amorphous ternary oxide containing indium and gallium in a mole ratio of 1 to 1, O atom (bonded to 2 In and 1 Ga; 2.98 Å from the defect) at an O vacancy with one H 3.0 Å away (charge +1; as H on metal; the missing O was bonded to 2 In and 2 Ga; the metals nearest to the vacant site are In at 2.2 Å, Ga at 2.4 Å, Ga at 2.4 Å, In at 2.8 Å and Ga at 3.4 Å) by LAK on r2SCAN geometries (remark: such values missed their lab check; a learned potential made the glass) => quadrupole coupling C_Q of ¹⁷O -4.41 MHz
cubic MgO (magnesium oxide) [Fm$\bar{3}$m], N at the O position (NO), M$_{tot}$ = 1 μ_B at q = +2, M$_{tot}$ = 2 μ_B at q = +1 by HISS + one-dimensional multiphonon theory with HSE06 coupling (remark: one charge is never the lowest (negative U); a lower electronic state was found; one vibration describes it poorly; the carrier moves to other atoms on the way, and a lower barrier may exist; other routes probably dominate; such values missed their lab check badly, and real capture can be far faster) => direct multiphonon capture cross-section at 300 K (electron capture at charge +2) 2e-15 cm²
monoclinic ZrO2 [P21/c], Ge on Zr's site next to interstitial O, charge +1, spin 1/2, about C1 symmetry, nucleus: Zr with 8 O at 2.07 to 2.83 Å, 2.21 Å from the atom with the most spin by DD-PBE0 on HSE06 geometries (remark: the isotropic part lacks core polarization) => axial ⁹¹Zr hyperfine coupling b (A∥ = a + 2b) -1.31 MHz
orthorhombic HfO$_2$ (hafnium oxide) [Pca2$_1$], La–Ta defect pair (LaHf–TaHf), charge -1, spin 1/2, about C1 symmetry, nucleus: O with 2 Hf at 2.06 to 2.16 Å, 1 Ta at 2.17 Å and 1 La at 2.89 Å, 2.17 Å from the atom with the most spin by r2SCAN on HSE06 geometries (remark: the electron may be partly the host's own) => quadrupole coupling eQVzz/h of ¹⁷O 1.33 MHz, net spin on the atom (in its Voronoi cell) 0.046 electrons